Simulation summary

A-lanthanum sesquioxide, substitutional Al impurity at the La site next to interstitial H (Al_{La}–Hᵢ), ground-state structure at each charge state q
functional: r²SCAN
remark: not checked against measurements
lowest diagonal component of the elastic dipole tensor in its principal axes, for charge state +1 and a Fermi level at the valence band edge (positive if it swells the crystal): -10.5 eV
middle eigenvalue of the elastic dipole tensor, charge state +1, EF at the valence band maximum (positive for lattice expansion): -8.1 eV
P1 in the +1 charge state for EF = Ev (elastic dipole principal values ordered P1 ≥ P2 ≥ P3, positive for dilatation of the crystal): 4.0 eV

MoO(H₂O)(NH₂)(ads) on β-Mo₂N(001) (Mo/N-term.)
functional: RPBE//rev-vdW-DF2
remark: the same calculation in rev-vdW-DF2 missed its lab check
energy of formation from Mo(s), NH₃(g), H₂O(g) and H₂(g): -1.33 eV

RuAl (Pm-3m), free-standing 1.12 nm thick (111) film, 13 atomic layers, both faces Al-terminated, with 6.5 H atoms/nm² adsorbed in an ordered layer on the top face, 300 K, current along [10-1], by projection on atomic spheres
functional: r²SCAN
layer-resolved ballistic conductance fraction (layer 12 from the top, Ru plane): 16.2 %
layer-resolved ballistic conductance fraction (layer 13 from the top, Al plane): 1.6 %

the aqueous cleavage of the Ge-Si bond of GeH3-SiH3 (a cluster model of SiGe) by water, 3 further explicit waters, in pure water, direct path with no adduct
functional: DLPNO-CCSD(T)/CBS//B3LYP-D4 plus ωB97M-V/SMD solvation
remark: this method missed its lab check; in ωB97M-V/SMD it lies below a neighboring minimum, so is no barrier from that side
TS2 free energy vs. free reactants (2 H transfers, 25 °C): 193.9 kJ/mol

Cl-covered Si(001)-2×1, strained by +3.0% in its plane, reaction H2(g) + Cl* → H* + HCl(g) (exchange with a surface group; the two bonds swap partners) at a surface Si atom, surface cell area 2.51 nm²
functional: RPBE//r2SCAN+rVV10
remark: not checked against measurements
adsorption energy before reaction (negative if bound): 0.01 eV
reaction energy ΔE, separated reactants → separated products: 0.53 eV
product-complex energy relative to the separated reactants (products adsorbed, not yet desorbed): 0.58 eV
energy required to desorb the gaseous product: -0.05 eV

adsorbate-free GaAs(001) with the c(4×4)α structure, neutral C atom on As's site, surface cell area 1.28 nm²
functional: HSE06-D3(BJ)//r2SCAN+rVV10
remark: r2SCAN+rVV10 missed its lab check; its electronic state is in doubt; may include the trapping of the dopant's carrier
segregation energy from the eighth atomic layer to the sixth atomic layer (negative if favourable): 0.03 eV

the reaction Ru(CH2CHCHCH2)(PhEt)* → Ru(cyclo[C(CHCH3)CHCHCHCHCH])(CH2CHCHCH2)* + H* on Ru(0001) precovered with 7.5 H per nm², 1.59 nm² cell, PhEt: ethylbenzene
functional: harmonic transition-state theory on RPBE//rev-vdW-DF2
remark: may be too fast, as any rise to the separated fragments isn't counted
lg(k_fwd/s⁻¹) at 200 °C: 7.6
lg(k_fwd/s⁻¹) at 300 °C: 8.5
lg(k_fwd/s⁻¹) at 400 °C: 9.1
decadic logarithm of the reactive sticking coefficient at 300 °C in the absence of blocking by the layer: -7.5

a-In-Zn-O (cation ratio In:Zn = 1:1), In atom (bonded to 5 O; 3.78 Å from the defect) at interstitial H (charge +1; as a hydroxyl; nearest metals Zn at 2.5 Å, Zn at 2.6 Å, Zn at 2.6 Å, Zn at 2.7 Å and Zn at 2.7 Å)
functional: HSE06 on r2SCAN geometries
remark: such values missed their lab check, which had only other elements; a learned potential made the glass; the structure isn't a minimum in HSE06; includes a lasting rearrangement of the glass
nuclear quadrupole interaction constant C_Q(¹¹⁵In): -268 MHz

amorphous Al2SiO5, reaction Si-O + H2O → Si-OH + H-O of one molecule with one Si-O bond, at one 1.61 Å bond picked as typical, with the attacked Si bonded to 4 O, and the leaving O to 2 Si at an angle of 144° to the bond
functional: r2SCAN+rVV10
remark: this method missed its lab check on reaction energies; a learned potential made the glass; the search is unsure in glasses with a metal
net reaction energy E_rxn (reference: molecule in vacuum and empty glass matrix, negative values favorable): 0.27 eV

GaAs (gallium monoarsenide) (F4̄3m), zinc interstitial at the As-core 30-degree Shockley partial, Burgers vector 1/6⟨112⟩, line along ⟨110⟩, glide plane (111), core structure: glide set, with its core atoms paired along the line, one defect per 16.0 Å of line
functional: r²SCAN
remark: this method missed its lab check in Si
binding energy to the dislocation (positive = attractive) at a Fermi level 0.1 eV above the VBM: 1.41 eV
binding energy to the dislocation (positive = attractive) at a Fermi level 0.65 eV above the VBM: 2.31 eV

decomposition of adsorbed CH₃CHC to adsorbed CH₂CHC and adsorbed H on the silicon-terminated (101̄1) face of hexagonal MoSi₂
functional: harmonic transition-state theory on optB88-vdW//rev-vdW-DF2
remark: the same calculation in rev-vdW-DF2 missed its lab check on barriers; the surface itself rearranges
lg(k_fwd/s⁻¹) at 200 °C: -1.0
lg(k_fwd/s⁻¹) at 300 °C: 1.4
lg(k_fwd/s⁻¹) at 400 °C: 3.1
log10 of the site-normalized backward rate constant in s⁻¹ at unit coverages, 300 °C: 2.4

clean Mo(110), trimethylindium adsorbed on a full inhibitor layer of butanethiol (bound by BuSH → C4H9S* + ½ H2; 5.9 per nm²), 1.54 nm² surface unit cell
functional: rev-vdW-DF2//r2SCAN+rVV10
remark: not checked against measurements
adsorption energy for molecular (undissociated) adsorption, negative if favourable: -0.37 eV

gas-phase reaction Ru(CO)5 → Ru(CO)4 + CO
functional: optB88-vdW//PBE0-D3(BJ)
remark: the same calculation in ωB97M-V missed its lab check
enthalpy of reaction at 298 K: 127.4 kJ/mol

amorphous InGaZnO4 with 6.9 OH per nm², reaction O-H* + O-Hf(NEtMe)3* → (O)2Hf(NEtMe)2* + HNEtMe (later ligand exchange; following O-H* + Hf(NEtMe)4 → O-Hf(NEtMe)3* + HNEtMe; the grafted Hf is bonded to two O of the surface), 1.16 nm² cell
functional: RPBE//r2SCAN+rVV10
remark: r2SCAN+rVV10 missed its lab check on barriers; a higher saddle may lie on the way; may be largely strain; one patch of a glass that a learned potential made
barrier height with respect to the start of the path: 0.63 eV
backward barrier from the adsorbed products: 0.28 eV

gas-phase reaction CHF3 → CF3 + H
functional: a collision-limit estimate on ωB97M(2)//PBE0-D3(BJ)
remark: not checked against measurements
log10(k∞,max/s⁻¹) at 200 °C: -32.3
log10(k∞,max/s⁻¹) at 300 °C: -23.6
log10(k∞,max/s⁻¹) at 400 °C: -17.6

methylated amorphous SiO2 (a model of SiOCH), with 2.8 Si-CH3 and 1.4 OH per nm², reaction C3H9Si* + H2 → C3H10Si + H* at a full inhibitor layer of (dimethylamino)trimethylsilane (bound by SiMe3(NMe2) + H* → SiC3H9* + C2H7N; 0.7 per nm²), 1.45 nm² cell
functional: r2SCAN+rVV10
remark: one patch of a glass that a learned potential made; the slab may have a lower form
length of the H-O bond created by the reaction, measured in the product: 0.96 angstrom